DFT results

At the r2SCAN+rVV10//rev-vdW-DF2 level, PtO(acac) on Pt(111) (acac: acetylacetonate) (remark: the same calculation in rev-vdW-DF2 missed its lab check) shows a formation energy w.r.t. Pt(s) + CH₄(g) + H₂O(g) + H₂(g) of 6.95 eV.
According to HISS, an O vacancy near the interface of amorphous SiO2 on amorphous InGaZnO4 (5.6 Å into the amorphous SiO2 from interface 2, at a site bonded to 2 Si, Fermi level at the VBM of amorphous InGaZnO4, against O2 molecules) (remark: one site in one model; not checked against measurements) has a defect formation energy E_f for q = +1 of 3.97 eV and a defect formation energy E_f for q = 0 of 5.15 eV.
At the HSE06 (relaxed in HSE06) level, interstitial fluorine in amorphous InGaZnO₄ quenched at 270 K/ps (fluoride site in the -1 state, F bound to 2 Ga (1.97, 2.03 Å), E_F at the CB edge, ref. ½F₂) (remark: a learned potential made the glass; not checked against measurements; one site in one model) shows an E^f (q = -1) of -3.50 eV.
According to optB88-vdW//rev-vdW-DF2, Ru(CH3NC(CH3)NCH2)(Me-amd) adsorbed on Al-terminated RuAl(100) (Me-amd: N,N'-dimethylacetamidinate) (remark: the same calculation in rev-vdW-DF2 missed its lab check) has a formation energy w.r.t. Ru(s) + CH₄(g) + NH₃(g) + H₂(g) of 6.29 eV.
At the r²SCAN level, interstitial oxygen in amorphous indium gallium oxide (In:Ga = 1:5) (at a site where it rests at charge 0 as a peroxide ion, with O bonded to Ga at 1.95 Å, Ga at 1.98 Å, and O bonded to Ga at 1.92 Å, In at 2.58 Å, Fermi level at the conduction band minimum, against ½O2) (remark: a learned potential made the glass; not checked against measurements, and a related check on crystals missed; one site in one model) shows an E^f (q = 0) of 1.07 eV and an E^f (q = -2) of -1.67 eV.
At the r²SCAN level, fluorine interstitial (F_i) in a-In-Ga-Zn-O with In:Ga:Zn = 2:1:3 (fluoride site at q = -1, bond lengths F–Ga 1.86 Å and F–In 2.23 Å, E_F at the CBM, referenced to ½F₂) (remark: a learned potential made the glass; not checked against measurements; one site in one model) shows an E^f (q = -1) of -3.19 eV.
According to rev-vdW-DF2, Ru(cyclo[CH2CHCHCHCHCH])(CO)3 adsorbed on Ru(10-15) (remark: this method missed its lab check) has a formation energy w.r.t. Ru(s) + CH₄(g) + H₂O(g) + H₂(g) of 7.40 eV.
At the r²SCAN level, interstitial oxygen in amorphous indium zinc oxide (In:Zn = 1:1) (at a site where it rests at charge 0 as a peroxide ion, with O bonded to Zn at 2.08 Å, In at 2.18 Å, and O bonded to Zn at 1.96 Å, In at 2.19 Å, Zn at 2.36 Å, Fermi level at the conduction band minimum, against ½O2) (remark: a learned potential made the glass; not checked against measurements, and a related check on crystals missed; a single hole may be bound too weakly; one site in one model) shows an E^f (q = -1) of 0.25 eV.